## NaPa<sub>3</sub>P<sub>4</sub> (space group R-3m, No. 166)
r2SCAN results
magnetic moment per atom: 0.00 μB per atom

## SrLaInS<sub>4</sub> (space group P2<sub>1</sub>, No. 4)
derived from HSE06, and from the study of doping limits (r²SCAN+rVV10, against HSE06's band edges) results
separation of the n-type and p-type Fermi-level pinning energies: 1.07 eV

## PdPt5 (space group Cmmm)
r2SCAN results
maximum local magnetic moment: 0.20 μ_B
μ<sub>0M</sub>: 0.13 T
magnitude of the spin polarisation P at the Fermi energy: 16 %

## Cs<sub>3</sub>K(TeO<sub>3</sub>)<sub>2</sub> (space group P-3m1, No. 164)
r²SCAN+rVV10, without spin-orbit coupling, averaged at 300 K, over all directions results
average hole effective mass: 5.82 m_e

## ZrSnO<sub>3</sub> (space group R-3, No. 148)
HSE06 results
theoretical smallest direct gap: 4.05 eV
theoretical E<sub>g</sub> (with SOC): 3.14 eV

## Ru<sub>2</sub>NbGe (space group I4/mmm, No. 139)
r2SCAN results
cell volume per atom: 14.7 Å³ per atom

## Ba<sub>2</sub>SrIn<sub>2</sub>O<sub>6</sub>(10-1) slab (space group C2/m, No. 12)
r2SCAN results
surface energy per unit area: 0.71 J/m2

## TaNiPd<sub>4</sub>Au<sub>4</sub> (space group Amm2, No. 38)
r2SCAN results
K<sub>0</sub>: 177 GPa

## InSeF (space group C2/m)
r²SCAN+rVV10 results
density ρ: 5.58 g/cm^3
signed distance to the hull of all other phases (positive above): 38 meV atom⁻¹
cohesive energy per atom: 3.68 eV/atom

## CoTa<sub>3</sub>Se<sub>6</sub> (space group P6<sub>3</sub>22, No. 182)
r2SCAN results
K<sub>0</sub>: 78 GPa

## 2Ha-TaSe<sub>2</sub>
vdW-DF-cx results
E<sub>f</sub>: -0.82 eV/atom

## Ni<sub>2</sub>Zn<sub>3</sub>Ga (space group P-3m1, No. 164)
r2SCAN results
K<sub>0</sub>: 144 GPa

## FeOs(210) slab (space group Pm-3m, No. 221)
r2SCAN results
WF: 4.57 eV

## InTaS<sub>2</sub> (space group P-6m2, No. 187)
r²SCAN+rVV10 results
density ρ: 7.28 g/cm^3
signed distance to the hull of all other phases (positive above): -39 meV atom⁻¹
cohesive energy per atom: 5.27 eV/atom
density of states at the Fermi level: 0.33 per eV per atom

## GdTiTaO<sub>6</sub> (space group P2<sub>1</sub>2<sub>1</sub>2<sub>1</sub>, No. 19)
r2SCAN results
remark: the magnetic order is undecided
magnetic moment per atom: 0.00 μB per atom

## Sr<sub>2</sub>BiInO<sub>6</sub> (space group P2<sub>1</sub>/c, No. 14), Na incorporated on the Sr sublattice (Na<sub>Sr</sub>)
derived from HSE06, and from the study of a defect (r²SCAN, against HSE06's band edges) results
depth of the dopant acceptor level from the nearest band edge: 0.72 eV